Computed values

monoclinic HfO2 (P21/c), interstitial Ta, charge +2, spin 1/2, about C1 symmetry, nucleus: O with 3 Hf at 2.11 to 2.32 Å and 1 Ta at 2.19 Å, 2.19 Å from the atom with the most spin
functional: r²SCAN on HSE06 geometries
remark: the sign means little, as η is near 1
quadrupole coupling eQVzz/h of ¹⁷O: 2.56 MHz

α-quartz silicon dioxide, carbon–magnesium complex (C_O–Mg_Si), charge -1, spin 1/2, about C1 symmetry, nucleus: O with 1 C at 1.40 Å and 1 Si at 1.60 Å, 1.4 Å from the atom with the most spin
functional: r²SCAN on HSE06 geometries
quadrupole coupling eQVzz/h of ¹⁷O: -9.47 MHz
net spin on the atom (in its Voronoi cell): 0.098 electrons

α-Al2O3 (R-3c), F on O's site next to a vacancy of Al, charge -1, spin 1/2, about C1 symmetry, nucleus: O with 3 Al at 1.87 to 1.94 Å, with the most spin
functional: r²SCAN on HSE06 geometries
quadrupole coupling eQVzz/h of ¹⁷O: -11.1 MHz
net spin on the atom (in its Voronoi cell): 0.693 electrons

rutile TiO2 (P42/mnm), vacancy of O, charge 0, spin 1, about C1 symmetry, nucleus: O with 3 Ti at 1.87 to 2.00 Å, 4.04 Å from the atom with the most spin
functional: DFT-HSE06
remark: the sign means little, as η is near 1
quadrupole coupling eQVzz/h of ¹⁷O: -1.32 MHz
field-gradient asymmetry η: 0.97

hafnium zirconate (HfZrO4) (Pc, #7), oxygen vacancy, polar orthorhombic phase, Hf and Zr in alternate (001) planes, charge +1, spin 1/2, on the O site with 1 Hf and 2 Zr at a mean 2.11 Å, about C1 symmetry, nucleus: O with 2 Zr at 2.14 to 2.15 Å and 2 Hf at 2.14 to 2.29 Å, 2.15 Å from the atom with the most spin
functional: r²SCAN on HSE06 geometries
quadrupole coupling eQVzz/h of ¹⁷O: -1.21 MHz
net spin on the atom (in its Voronoi cell): 0.015 electrons

monoclinic zirconium oxide (P2_1/c, #14), carbon interstitial defect, charge +3, spin 1/2, about C1 symmetry, nucleus: O with 4 Zr at 2.12 to 2.27 Å, 3.02 Å from the atom with the most spin
functional: r²SCAN on HSE06 geometries
remark: this charge is never the stable one
quadrupole coupling eQVzz/h of ¹⁷O: -0.77 MHz
net spin on the atom (in its Voronoi cell): 0.019 electrons

InGaZnO4 (P2/m), Hf on In's site next to interstitial O, Ga and Zn ordered in rows, charge +2, spin 1/2, on the In site with 6 O at a mean 2.19 Å, about Cs symmetry, nucleus: O with 1 O at 1.32 Å, 1 Ga at 2.22 Å and 1 Hf at 2.30 Å, part of the defect and with the most spin
functional: PBEsol on HSE06 geometries
remark: the sign means little, as η is near 1
quadrupole coupling eQVzz/h of ¹⁷O: 11.3 MHz